First-principles data

| Formula | System | Method | Remark | Infrared intensity (per cell, field normal to the surface) [km/mol] |
|---|---|---|---|---|
| otherwise H-covered Si(110) | band of the antisymmetric deformation of GeH3 bonded to Si (2 modes per cell) at the reacting site after the step GeH4(g) → GeH3* + H* (at two bonded surface atoms (bare Si and bare Si)), 1.3 nm² cell | rev-vdW-DF2 | not checked against measurements; the product may have lower forms | 2.1 |
| α-cristobalite SiO2(101) surface with 2.4 trimethylsiloxy and 2.4 OH groups per nm² | band of the O-H stretch of OH bonded to Si (3 modes per cell), cell covering 1.6 square nanometres | PBEsol | not checked against measurements; one of several forms of this termination | 19 |